{"compound": "LiNbO3-type ZnGeO3", "method": "AFQMC on cohesion (with the RPA's size correction)", "auxiliary-field QMC cohesive energy E_coh [eV/atom]": 4.48, "fraction of the cohesive energy due to electron correlation [%]": 44}